First-principles data

With PBE+U, we obtain for B2Eu2GdRh7 (No. 194) a calculated band gap on the k-point mesh, which may exceed the true gap (0 if below 0.1 eV) of 0.00 eV.

Calculations on CoO4TiTl (No. 62) with PBE+U yield a calculated band gap on the k-point mesh, which may exceed the true gap (0 if below 0.1 eV) of 0.00 eV.

Calculations on NaGdCl4 (P-1) with PBE+U yield a calculated band gap on the k-point mesh, which may exceed the true gap (0 if below 0.1 eV) of 4.44 eV.

Calculations on FeHfSi2 (No. 71) with DFT (PBE) yield a calculated band gap on the k-point mesh, which may exceed the true gap (0 if below 0.1 eV) of 0.00 eV.

Calculations on As2FeO7Rb2 (No. 9) with DFT (r2SCAN) yield a calculated band gap on the k-point mesh, which may exceed the true gap (0 if below 0.1 eV) of 1.36 eV.

With PBE+U, we obtain for Fe2O4S (No. 14) a calculated band gap on the k-point mesh, which may exceed the true gap (0 if below 0.1 eV) of 3.66 eV.

With PBE+U, we obtain for CoO6Rh3 (No. 38) a calculated band gap on the k-point mesh, which may exceed the true gap (0 if below 0.1 eV) of 0.00 eV.

With DFT (r2SCAN), we obtain for La4MgO12V3 (No. 2) a calculated band gap on the k-point mesh, which may exceed the true gap (0 if below 0.1 eV) of 0.00 eV.

With DFT (r2SCAN), we obtain for B2BaMn2O7 (No. 1) a calculated band gap on the k-point mesh, which may exceed the true gap (0 if below 0.1 eV) of 0.59 eV.

With PBE+U, we obtain for F7MnTlZr (No. 63) a calculated band gap on the k-point mesh, which may exceed the true gap (0 if below 0.1 eV) of 4.66 eV.

With DFT (PBE), we obtain for Hg3NiY10 (No. 194) a calculated band gap on the k-point mesh, which may exceed the true gap (0 if below 0.1 eV) of 0.00 eV.

With DFT (PBE), we obtain for Lu2Cu9Cr3As7 (Pm) a calculated band gap on the k-point mesh, which may exceed the true gap (0 if below 0.1 eV) of 0.00 eV.

With DFT (r2SCAN), we obtain for LiNbV2O8 (Pmmn) a calculated band gap on the k-point mesh, which may exceed the true gap (0 if below 0.1 eV) of 1.34 eV.

Calculations on Ag2CrMn3O8 (No. 166) with DFT (r2SCAN) yield a calculated band gap on the k-point mesh, which may exceed the true gap (0 if below 0.1 eV) of 0.00 eV.

Calculations on Ba5Mn5O14 (No. 164) with PBE+U yield a calculated band gap on the k-point mesh, which may exceed the true gap (0 if below 0.1 eV) of 0.59 eV.

Calculations on Li5Mn2Ni5O12 (No. 5) with PBE+U yield a calculated band gap on the k-point mesh, which may exceed the true gap (0 if below 0.1 eV) of 0.00 eV.

Calculations on CsF6MnRb2 (No. 2) with PBE+U yield a calculated band gap on the k-point mesh, which may exceed the true gap (0 if below 0.1 eV) of 1.72 eV.

With DFT (r2SCAN), we obtain for NaNbO8V2 (No. 59) a calculated band gap on the k-point mesh, which may exceed the true gap (0 if below 0.1 eV) of 1.32 eV.

Calculations on BaFe3Ni6P5 (No. 194) with DFT (PBE) yield a calculated band gap on the k-point mesh, which may exceed the true gap (0 if below 0.1 eV) of 0.00 eV.

With DFT (PBE), we obtain for Co6Fe6Mn5Y2 (No. 166) a calculated band gap on the k-point mesh, which may exceed the true gap (0 if below 0.1 eV) of 0.00 eV.

Calculations on CaCo2F8K2 (No. 166) with DFT (r2SCAN) yield a calculated band gap on the k-point mesh, which may exceed the true gap (0 if below 0.1 eV) of 2.54 eV.

With DFT (PBE), we obtain for Co3PTa2 (No. 194) a calculated band gap on the k-point mesh, which may exceed the true gap (0 if below 0.1 eV) of 0.00 eV.

Calculations on AlCo3Li4O8 (No. 166) with PBE+U yield a calculated band gap on the k-point mesh, which may exceed the true gap (0 if below 0.1 eV) of 2.45 eV.

With DFT (r2SCAN), we obtain for Ca3MnNb2O9 (P-3m1) a calculated band gap on the k-point mesh, which may exceed the true gap (0 if below 0.1 eV) of 1.06 eV.

With PBE+U, we obtain for MnO6Sr2Ti (No. 225) a calculated band gap on the k-point mesh, which may exceed the true gap (0 if below 0.1 eV) of 1.50 eV.

With DFT (r2SCAN), we obtain for Fe2K4O5 (No. 14) a calculated band gap on the k-point mesh, which may exceed the true gap (0 if below 0.1 eV) of 2.48 eV.

Calculations on FFeO3Zn2 (No. 167) with DFT (r2SCAN) yield a calculated band gap on the k-point mesh, which may exceed the true gap (0 if below 0.1 eV) of 1.31 eV.

Calculations on BCrO4Pb (No. 62) with DFT (r2SCAN) yield a calculated band gap on the k-point mesh, which may exceed the true gap (0 if below 0.1 eV) of 2.31 eV.

With PBE+U, we obtain for O6Rh2V (No. 136) a calculated band gap on the k-point mesh, which may exceed the true gap (0 if below 0.1 eV) of 0.00 eV.

With DFT (PBE), we obtain for LaMn12B6 (R-3m) a calculated band gap on the k-point mesh, which may exceed the true gap (0 if below 0.1 eV) of 0.00 eV.

With PBE+U, we obtain for V3SbF12 (Im-3m) a calculated band gap on the k-point mesh, which may exceed the true gap (0 if below 0.1 eV) of 1.43 eV.

With DFT (r2SCAN), we obtain for MnNaO8Sn3 (No. 8) a calculated band gap on the k-point mesh, which may exceed the true gap (0 if below 0.1 eV) of 0.00 eV.